With transition-state theory on optB88-vdW//r2SCAN+rVV10, we obtain for (diethylamino)trimethylsilane adsorbed on a-Al2O3 with an OH site density of 7.2 sites/nm² (simulation cell cross-section 1.11 nm²) (remark: not checked against measurements; one patch of a glass that a learned potential made; the slab has a lower form) an activation energy for molecular desorption from the Arrhenius equation at 250 °C of 1.17 eV, a log10 k_des (k_des in s⁻¹) for desorption of the intact molecule at 150 °C of 4.9, a log10 k_des (k_des in s⁻¹) for desorption of the intact molecule at 250 °C of 7.6, a log10 k_des (k_des in s⁻¹) for desorption of the intact molecule at 350 °C of 9.4 and a log10 k_des (k_des in s⁻¹) for desorption of the intact molecule at 450 °C of 10.7.

With transition-state theory on r2SCAN+rVV10, we obtain for RuO4 adsorbed on a full inhibitor layer of butylamine (bound by BuNH2 → C4H10N* + ½ H2; 2.5 per nm²), less one molecule per cell, on bare (0001) face of ruthenium (simulation cell cross-section 1.57 nm²) (remark: not checked against measurements; a better pose may have been missed; the adsorbed precursor has a lower state, perhaps behind a barrier; with estimated vibrations) an activation energy for molecular desorption from the Arrhenius equation at 250 °C of 5.03 eV, a log10 A (s⁻¹), molecular desorption, 250 °C of 17.7, a log10 k_des (k_des in s⁻¹) for desorption of the intact molecule at 150 °C of -42.2, a log10 k_des (k_des in s⁻¹) for desorption of the intact molecule at 250 °C of -30.7 and a log10 k_des (k_des in s⁻¹) for desorption of the intact molecule at 350 °C of -23.0.

Calculations on MoO2Cl2 adsorbed on a full inhibitor layer of methanesulfonic acid (bound by MeSO3H + OH* → CH3SO3* + H2O; 3.4 per nm²), less one molecule per cell, on a-SiO2 with an OH site density of 4.1 sites/nm² (simulation cell cross-section 1.45 nm²) with transition-state theory on HSE06-D3(BJ)//r2SCAN+rVV10 (remark: not checked against measurements; one patch of a glass that a learned potential made; the slab has a lower form; with estimated vibrations) yield an activation energy for molecular desorption from the Arrhenius equation at 400 °C of 0.69 eV, a log10 k_des (k_des in s⁻¹) for desorption of the intact molecule at 250 °C of 9.8, a log10 k_des (k_des in s⁻¹) for desorption of the intact molecule at 400 °C of 11.3 and a log10 k_des (k_des in s⁻¹) for desorption of the intact molecule at 550 °C of 12.2.

With transition-state theory on optB88-vdW//r2SCAN+rVV10, we obtain for butanethiol adsorbed on bare (110) face of tungsten (simulation cell cross-section 1.13 nm²) (remark: not checked against measurements) an activation energy for molecular desorption from the Arrhenius equation at 250 °C of 1.75 eV, a log10 k_des (k_des in s⁻¹) for desorption of the intact molecule at 150 °C of -2.5, a log10 k_des (k_des in s⁻¹) for desorption of the intact molecule at 250 °C of 1.5, a log10 k_des (k_des in s⁻¹) for desorption of the intact molecule at 350 °C of 4.2 and a log10 k_des (k_des in s⁻¹) for desorption of the intact molecule at 450 °C of 6.1.

Calculations on RuO4 adsorbed on a full inhibitor layer of acetic acid (bound by AcOH + NH2* → C2H3O2* + NH3; 4.3 per nm²) on amorphous Si3N4 with 4.3 NH2 and 4.3 NH per nm² (1.16 nm² cell) with transition-state theory on rev-vdW-DF2//r2SCAN+rVV10 (remark: not checked against measurements; one patch of a glass that a learned potential made; the slab has a lower form; with estimated vibrations) yield an activation energy for molecular desorption from the Arrhenius equation at 250 °C of 0.43 eV, a log10 k_des (k_des in s⁻¹) for desorption of the intact molecule at 150 °C of 10.3, a log10 k_des (k_des in s⁻¹) for desorption of the intact molecule at 250 °C of 11.3 and a log10 k_des (k_des in s⁻¹) for desorption of the intact molecule at 350 °C of 11.9.